DFT-HSE06 predicts that substitutional Ag on the Rh site in TiRh<sub>3</sub> (Pm-3m) (1 in 24) has a near-Fermi-level density of states (DOS, window half-width ≈ 0.4 eV) of 0.541 states/eV per atom. HSEsol predicts that neutral antisite Y on the Pd sublattice (site 1 of 3) in Y<sub>2</sub>Pd<sub>4</sub>Ga<sub>3</sub>Ge (P-4m2) (30-atom cell) has a near-Fermi-level density of states (DOS, window half-width ≈ 0.4 eV) of 0.391 states/eV per atom. DFT (LDA) gives substitutional Fe on the Cu site in CaCu<sub>6</sub>O<sub>8</sub> (Fm-3m) (1 in 24) a near-Fermi-level density of states (DOS, window half-width ≈ 0.4 eV) of 0.515 states/eV per atom, a spin polarization ratio near the Fermi energy of -3.88 %, a total spin moment per cell of 2.513 μB and a max. atomic spin moment m<sub>s</sub> of 2.322 μB. mBEEF predicts that ZrTa<sub>3</sub>C<sub>4</sub> (Pmmm) has a near-Fermi-level density of states (DOS, window half-width ≈ 0.4 eV) of 0.308 states/eV per atom. HSEsol predicts that substitutional Cu on the Ni site in MgNiSi (P4/nmm) (1 in 8) has a near-Fermi-level density of states (DOS, window half-width ≈ 0.4 eV) of 0.358 states/eV per atom. r²SCAN+SOC gives substitutional Ga on the Ir site in A15 Nb<sub>3</sub>Ir (1 in 8) a near-Fermi-level density of states (DOS, window half-width ≈ 0.4 eV) of 0.710 states/eV per atom. r²SCAN+rVV10 gives a neutral vacancy on the Ni sublattice (next to 6 Al, 2 Cu and 4 Ni) in Ni<sub>3</sub>CuAl<sub>2</sub> (Cmmm) (36-atom cell) a near-Fermi-level density of states (DOS, window half-width ≈ 0.4 eV) of 0.451 states/eV per atom. DFT-HSE06 predicts that a neutral vacancy on the Au sublattice in Ba<sub>3</sub>Au (Cmcm) (24-atom cell) has a near-Fermi-level density of states (DOS, window half-width ≈ 0.4 eV) of 1.094 states/eV per atom. HSE12 gives substitutional Pd on the Au site in Au<sub>2</sub>Cu<sub>13</sub> (P-1) (1 in 4) a near-Fermi-level density of states (DOS, window half-width ≈ 0.4 eV) of 0.219 states/eV per atom. DFT-r2SCAN predicts that neutral interstitial N in MgAu<sub>6</sub>Zn<sub>5</sub> (C2/m) (24-atom cell) has a near-Fermi-level density of states (DOS, window half-width ≈ 0.4 eV) of 0.236 states/eV per atom. DFT-r2SCAN gives a neutral Pt-on-Y antisite in Mg3Y3PtPd2 (P31m) (54-atom cell) a near-Fermi-level density of states (DOS, window half-width ≈ 0.4 eV) of 0.631 states/eV per atom. r²SCAN+SOC predicts that neutral antisite Ga on the Ir sublattice in BaCaIrGa (R3m) (28-atom cell) has a near-Fermi-level density of states (DOS, window half-width ≈ 0.4 eV) of 0.749 states/eV per atom. EV93 gives Sc<sub>4</sub>Hf<sub>4</sub>Bi<sub>3</sub>As (I4mm) a near-Fermi-level density of states (DOS, window half-width ≈ 0.4 eV) of 0.802 states/eV per atom. DFT-HSE06 predicts that substitutional Ag on the Cu site in Cu<sub>2</sub>Cr<sub>3</sub>SbS<sub>8</sub> (R-3m) (1 in 4) has a near-Fermi-level density of states (DOS, window half-width ≈ 0.4 eV) of 0.132 states/eV per atom, a spin polarization ratio near the Fermi energy of 16.58 %, a total spin moment per cell of 17.68 μB and a max. atomic spin moment m<sub>s</sub> of 2.877 μB. MGGAC gives a neutral vacancy on the Cd sublattice (site 2 of 4) in Cd<sub>6</sub>SSe<sub>5</sub> (Cmmm) (24-atom cell) a near-Fermi-level density of states (DOS, window half-width ≈ 0.4 eV) of 0.530 states/eV per atom. DFT-r2SCAN predicts that PdAu<sub>4</sub>In (C2/m) has a near-Fermi-level density of states (DOS, window half-width ≈ 0.4 eV) of 0.302 states/eV per atom. SOGGA predicts that hexagonal ditantalum nitride (P-31m) has a near-Fermi-level density of states (DOS, window half-width ≈ 0.4 eV) of 0.363 states/eV per atom. DFT-PBEsol predicts that Nb substituting for Ti in Zr3TiWSi3 (P-6c2) (1 in 4) has a near-Fermi-level density of states (DOS, window half-width ≈ 0.4 eV) of 0.596 states/eV per atom. r²SCAN+rVV10 predicts that Hg substituting for Zn in YHfZn2 (P4/mmm) (1 in 16) has a near-Fermi-level density of states (DOS, window half-width ≈ 0.4 eV) of 0.616 states/eV per atom. r²SCAN+SOC gives Al substituting for Zn in Ba3Zn2Sn2 (C2/m) (1 in 8) a near-Fermi-level density of states (DOS, window half-width ≈ 0.4 eV) of 0.576 states/eV per atom. DFT-PBEsol predicts that BaAuZn<sub>2</sub>Ga (I4mm) has a near-Fermi-level density of states (DOS, window half-width ≈ 0.4 eV) of 0.494 states/eV per atom. HISS predicts that Ca<sub>5</sub>Ge<sub>3</sub>H (Fmmm) has a near-Fermi-level density of states (DOS, window half-width ≈ 0.4 eV) of 0.404 states/eV per atom. DFT-HSE06 gives Ca substituting for Rb in Rb2PdAgF6 (I4/mmm) (1 in 6) (remark: doubtful: a missing or small moment may come from starting with too little spin, or none) a near-Fermi-level density of states (DOS, window half-width ≈ 0.4 eV) of 0.180 states/eV per atom. DFT-PBEsol gives Ga8N3As4Sb (P3m1) a near-Fermi-level density of states (DOS, window half-width ≈ 0.4 eV) of 0.136 states/eV per atom, a G<sub>Hill</sub> of 35.54 GPa, a VRH-averaged elastic modulus E of 92.99 GPa, an elastic constant C<sub>11</sub> of 119.8 GPa, an elastic constant C<sub>12</sub> of 64.51 GPa and an elastic constant C<sub>13</sub> of 46.03 GPa.